Simulation summary

At the DFT-LDA level, Sn3PtS4Se2Te2 [No. 8] (remark: doubtful: it includes the strain energy of another functional's geometry) shows a mixing energy relative to Pt2S2SeTe and Sn2S2SeTe in the Pm structure of -20.63 meV/atom.